First-principles data

InSb (F-43m) at a substitutional S doping level of 4.5×10²⁰ cm⁻³ (Sb-site dopant fraction x = 3.12%) (periodic array of neutral dopants, at the undoped r2SCAN+rVV10 lattice, no spin-orbit coupling) was studied in LAK on r2SCAN geometries (remark: the same calculation in HSE06 missed its lab check), where its calculated Δ(EC − EV) on doping for the host-like band edges equals -0.162 eV.
ZnSe (F-43m) with N on 6.25% of the Se sites (1.4×10²¹ cm⁻³) (periodic array of neutral dopants, at the undoped r2SCAN lattice, no spin-orbit coupling) was studied in TASK on r2SCAN geometries (remark: the same calculation in HSE06 missed its lab check), where its calculated Δ(EC − EV) on doping for the host-like band edges equals -0.311 eV.
GaP (F-43m) at a substitutional Ge doping level of 7.7×10²⁰ cm⁻³ (P-site dopant fraction x = 3.12%) (periodic array of neutral dopants, at the undoped r2SCAN lattice, no spin-orbit coupling) was studied in HSE06 on r2SCAN geometries (remark: this method missed its lab check), where its calculated Δ(EC − EV) on doping for the host-like band edges equals -0.186 eV.
Within r2SCAN on r2SCAN+rVV10 geometries, HfS2 (P-3m1) with 11.1% of the Hf sites occupied by Ta (1.7×10²¹ cm⁻³) (bulk layered crystal, periodic array of neutral dopants, at the undoped r2SCAN+rVV10 lattice, no spin-orbit coupling) (remark: the same calculation in HSE06 missed its lab check) is found to have a calculated Δ(EC − EV) on doping for the host-like band edges of -0.190 eV.
Within HSE06 on r2SCAN geometries, S-doped 4H-SiC (P6₃mc, 3.0×10²¹ cm⁻³, 6.25% of Si sites substituted) (periodic array of neutral dopants, site beside 4 C (quasi-cubic), at the undoped r2SCAN lattice, site symmetry m, no spin-orbit coupling) (remark: not checked against measurements; other states lie between the host-like edges) is found to have a calculated Δ(EC − EV) on doping for the host-like band edges of -0.049 eV and a calculated minimum filled-to-empty band gap E_gap of the doped material across the Brillouin-zone sampling points of 0.808 eV.
Within LAK on r2SCAN geometries, In2O3:La (Ia-3, [La] = 4.8×10²⁰ cm⁻³, 1.56% of In sites) (periodic array of neutral dopants, site beside 6 O, at the undoped r2SCAN lattice, site symmetry 2, no spin-orbit coupling) (remark: the same calculation in HSE06 missed its lab check; another form is close in energy, and other methods may prefer it) is found to have a calculated Δ(EC − EV) on doping for the host-like band edges of 0.067 eV.
Within TASK on r2SCAN geometries, InAs (F-43m) at a substitutional P doping level of 2.8×10²⁰ cm⁻³ (As-site dopant fraction x = 1.56%) (periodic array of neutral dopants, at the undoped r2SCAN+rVV10 lattice, no spin-orbit coupling) (remark: the same calculation in HSE06 missed its lab check) is found to have a calculated Δ(EC − EV) on doping for the host-like band edges of 0.007 eV.
zinc-doped GaAlAs2 (P-4m2) with [Zn_Ga] = 1.4×10²¹ cm⁻³ (12.5% of that sublattice) (ordered alloy, periodic array of neutral dopants, at the undoped r2SCAN lattice, no spin-orbit coupling) was studied in TASK on r2SCAN geometries (remark: the same calculation in HSE06 missed its lab check), where its calculated Δ(EC − EV) on doping for the host-like band edges equals 0.038 eV.